Calculated properties

Compound, Case, Functional, Remark, Result
C solute in an interstitial site of the asymmetric Σ17 (61.9°) (1 -5 5)/(-7 -1 1) grain boundary of bcc Mo, "site ranked 27 of 64 from the most stable by a learned potential, 0.71 solute atoms per nm²", PBEsol + Landauer transport, the same calculation in r2SCAN missed its lab check on pure metals' clean boundaries, specific resistance added to the clean boundary's -0.003 fΩ m²; specific resistance 0.896 fΩ m²; mean electron reflection probability (incident from the (1 -5 5) grain) 51.5 %; mean electron reflection probability (incident from the (-7 -1 1) grain) 53.9 %; Landauer conductance per area 0.5883 ×10¹⁵ S/m²
S at the [1-10]-tilt Σ11 (113) symmetric grain boundary in fcc Cu, "substituting for Cu, 1.18 solute atoms per nm²", PBEsol + Landauer transport, the same calculation in r2SCAN missed its lab check on pure metals' clean boundaries; may not be converged, specific resistance added to the clean boundary's 0.171 fΩ m²; specific resistance 0.236 fΩ m²; mean electron reflection probability 21.2 %; Landauer conductance per area 0.8962 ×10¹⁵ S/m²
Mn substituting for Al at the Σ3 (112)[1-10] symmetric tilt grain boundary in CsCl-type NiAl, 4.98 solute atoms per nm², LDA + Landauer transport, the same calculation in r2SCAN missed its lab check on pure metals' clean boundaries; what a magnetic solute adds depends strongly on the functional; may not be converged, specific resistance added to the clean boundary's 0.289 fΩ m²; specific resistance 0.562 fΩ m²; mean electron reflection probability 37.2 %; Landauer conductance per area 0.6611 ×10¹⁵ S/m²
phosphorus impurity at the Σ5 (210)[001] symmetric tilt boundary in fcc iridium, "substituting for Ir, 6.05 solute atoms per nm²", LAK + Landauer transport, the same calculation in r2SCAN missed its lab check on pure metals' clean boundaries; the solute changed the boundary's structure; may not be converged, specific resistance added to the clean boundary's 0.411 fΩ m²; specific resistance 0.895 fΩ m²; mean electron reflection probability 64.4 %; Landauer conductance per area 0.7193 ×10¹⁵ S/m²